Simulation summary

1. NbPtCu (P-6m2): DFT (r2SCAN) E_form -0.4 eV/atom